bare monoclinic HfO2(-111), surface Hf atom (bonded to 6 O, and to Cl of the adsorbate; 1.3 Å below the adsorbate-free surface's top heavy atom; one of 3 alike) beside reacted SOCl2 (split into ClOS (on Hf and O) and Cl (on Hf)), coverage 0.76 per nm² by r2SCAN ΔSCF on r2SCAN+rVV10 geometries (remark: its lab check passed, but had no case like this; its calibration, in a metal, may not carry over; other products may be lower; less sure for a transition metal in a compound) → Hf 4f7/2 binding energy (referenced to the vacuum level of the adsorbate-free surface, calibrated to one measured line) 21.68 eV
bare Mo(110) surface, Hf atom (bonded to 4 O, and to Mo of the surface) of intact adsorbed Hf(OiPr)4, coverage 0.65 per nm² by r2SCAN ΔSCF on r2SCAN+rVV10 geometries (remark: its lab check passed, but had no case like this; its calibration, in a metal, may not carry over; less sure for a transition metal in a compound) → binding energy of the Hf 4f7/2 photoemission line (zero at the Fermi level, calibrated using one measured line) 15.31 eV
amorphous SiO₂ bearing 4.1 fluorine atoms per square nanometer, Hf atom (bonded to 4 N, and to O of the surface) of intact adsorbed Hf(NEtMe)4, coverage 0.69 per nm² by PBEsol ΔSCF on r2SCAN+rVV10 geometries (remark: its lab check passed, but had no case like this; one small patch, and a learned potential made the glass; the surface is metastable, as it has a lower form; its calibration, in a metal, may not carry over; less sure for a transition metal in a compound) → Hf 4f7/2 binding energy (referenced to the vacuum level of the adsorbate-free surface, calibrated to one measured line) 20.90 eV
amorphous InGaZnO4 with 6.9 OH per nm², Hf atom (in C12H33HfN4; bonded to 4 N, and to 2 O of the surface) of reacted Hf(NEtMe)4 (turned into C12H33HfN4 (with H from the slab, on Ga and O)), coverage 0.43 per nm² by r2SCAN ΔSCF on r2SCAN+rVV10 geometries (remark: its lab check passed, but had no case like this; one small patch, and a learned potential made the glass; the surface is metastable, as it has a lower form; its calibration, in a metal, may not carry over; other products may be lower; less sure for a transition metal in a compound) → Hf 4f7/2 binding energy (referenced to the vacuum level of the adsorbate-free surface, calibrated to one measured line) 20.30 eV
adsorbate-free β-Si₃N₄(101̄0), Hf atom (in C6H17HfN3; bonded to 3 N, and to 2 N of the surface) of reacted Hf(NMe2)4 (split into C6H17HfN3 (on N and Si), H (on N) and C2H6N (on Si)), coverage 0.76 per nm² by PBEsol ΔSCF on r2SCAN+rVV10 geometries (remark: its lab check passed, but had no case like this; its calibration, in a metal, may not carry over; other products may be lower; less sure, as electrons probably drifted into a level that the hole pulls down; less sure for a transition metal in a compound) → Hf 4f7/2 binding energy (referenced to the vacuum level of the adsorbate-free surface, calibrated to one measured line) 21.74 eV
bare In0.5Ga0.5As(110), Hf atom (bonded to 4 Cl, and to As of the surface) of intact adsorbed HfCl4, coverage 0.69 per nm² by r2SCAN ΔSCF on r2SCAN+rVV10 geometries (remark: its lab check passed, but had no case like this; the alloy is an ordered stand-in; its calibration, in a metal, may not carry over; less sure, as electrons probably drifted into a level that the hole pulls down; less sure for a transition metal in a compound) → Hf 4f7/2 binding energy (referenced to the vacuum level of the adsorbate-free surface, calibrated to one measured line) 21.89 eV
hydroxylated bixbyite Y₂O₃(111) surface with 3.1 bridging OH groups per nm², Hf atom (in Cl3Hf; bonded to 3 Cl, and to 3 O of the surface) of reacted HfCl4 (split into Cl3Hf (on O and Y) and Cl (on Y)), coverage 0.52 per nm² by HSE06 ΔSCF on r2SCAN+rVV10 geometries (remark: its lab check passed, but had no case like this; its calibration, in a metal, may not carry over; other products may be lower; less sure for a transition metal in a compound) → Hf 4f7/2 binding energy (referenced to the vacuum level of the adsorbate-free surface, calibrated to one measured line) 20.22 eV
TiN(111) slab capped by a complete O plane in place of the next N plane, with one O–H bond per three capping O atoms, Hf atom (in C11H24HfN3, which has no bond to the surface; bonded to 3 N and 5 C) of reacted HfCp(NMe2)3 (turned into C11H24HfN3 (with H from the slab, with no bond to the surface)), coverage 0.62 per nm² by PBEsol ΔSCF on r2SCAN+rVV10 geometries (remark: its lab check passed, but had no case like this; an idealized termination; its calibration, in a metal, may not carry over; other products may be lower; a charge-transfer final state, so the main line may lie higher; less sure for a transition metal in a compound) → binding energy of the Hf 4f7/2 photoemission line (zero at the Fermi level, calibrated using one measured line) 16.33 eV